Simulation summary

Task: estimate the PET-OMAD-S (machine-learned potential) result for cubic BaTaO$_3$ (Pm$\bar{3}$m, cubic).
Answer: volume 13.5 Å³/atom

Task: estimate the PET-MAD-S 1.6 (machine-learned potential) result for rhombohedral ordered Sn$_{0.25}$Si$_{0.25}$Ge$_{0.5}$ (R3m, rhombohedral).
Answer: volume 25.0 Å³/atom

Task: estimate the PBEsol result for Sn5Ge (F222).
Answer: density of states within about 0.2 eV of the Fermi energy 0.442 states/eV per atom

Q: What does HSEsol give for tetragonal ordered Sc$_{0.75}$Ga$_{0.25}$N (P4/mmm, tetragonal) (keeping the Sc$_3$InN$_4$ lattice)?
A: The calculated direct band gap is 1.353 eV.

Task: estimate the PBEsol result for a nanosheet of HfTaSn$_2$S$_8$ (both in-plane lattice constants changed by +0.75%).
Answer: electron work function 5.75 eV

Task: estimate the PBEsol result for monoclinic CdSbS$_2$Br (C2/m, monoclinic) (uniaxial strain ∥ [100]: -1.5%).
Answer: min. optical phonon freq. at Γ (imag. as negative) 36.05 1/cm, average high-frequency dielectric constant 9.209 and n$_{avg}$ (long-wavelength limit, mean over directions) 3.035

Q: What does PBEsol give for trigonal Cd$_2$Zn$_2$S$_3$Se (P3m1, trigonal) (uniaxial strain ∥ [1$\bar{1}$00]: +1.2%)?
A: The ⟨ε$_⊥$⟩ is -0.383 %.

Task: estimate the PBEsol result for orthorhombic GeSi$_2$O$_6$ (C222, orthorhombic) (uniaxial strain ∥ [001]: +1%) (remark: doubtful).
Answer: harmonic mean of the directional hole effective masses 2.774 m_e

Q: What does PBEsol give for orthorhombic NiCoPt$_2$ (Cmmm, orthorhombic) ((010) in-plane biaxial strain of +1%)?
A: The density of states within about 0.2 eV of the Fermi energy is 1.273 states/eV per atom, the average Fermi velocity is 2.956 10⁵ m/s, the spin polarisation of the electronic states near the Fermi level is -59.40 %, the maximum local spin moment is 1.885 μ_B, the strain-induced change in total energy is 2.622 meV/atom and the mean biaxial stress (tension positive) is 3.242 GPa.

Q: What does PBEsol give for Mg2CdPb (F-43m) (on the lattice of Li2CdPb) (remark: doubtful)?
A: The average Fermi velocity is 8.803 10⁵ m/s.

Task: estimate the PBE result for Na4Au2SbAs (Amm2) (+1.5% biaxial strain in the (100) plane, other dimensions held) (remark: doubtful).
Answer: electron effective mass m* 0.13 m_e

Q: What does r²SCAN+rVV10 give for hexagonal WHfSe$_2$Te$_2$ (P$\bar{6}$m2, hexagonal) (uniaxial strain ∥ [11$\bar{2}$0]: +2%)?
A: The density of states within about 0.2 eV of the Fermi energy is 0.262 states/eV per atom.

Task: estimate the PBE result for trigonal CdGe$_2$SiTe$_5$ (P3m1, trigonal).
Answer: density of states within about 0.2 eV of the Fermi energy 0.594 states/eV per atom

Task: estimate the LDA result for orthorhombic Al$_3$AsSb$_2$ (Imm2, orthorhombic) ((001) in-plane biaxial strain of +2.4%).
Answer: min. optical phonon freq. at Γ (imag. as negative) 66.38 1/cm

Task: estimate the PET-OMAD-S (machine-learned potential) result for CdZn3S2Se2 (P3m1) (on the lattice of MgZn3S2Se2) (remark: without LO-TO splitting).
Answer: ω$_{max}$(Γ) 324 1/cm

Task: estimate the PBEsol result for tetragonal ordered PbS$_{0.5}$Se$_{0.5}$ (P4/mmm, tetragonal) (uniaxial strain ∥ [001]: -1%).
Answer: lattice parameter a 4.253 Å, lattice parameter c 5.944 Å, density 8.116 g cm⁻³, average distance from each atom to its closest neighbor 2.972 Å, shortest bond length from S to its first coordination sphere 2.972 Å and longest S bond length in the first coordination shell 3.007 Å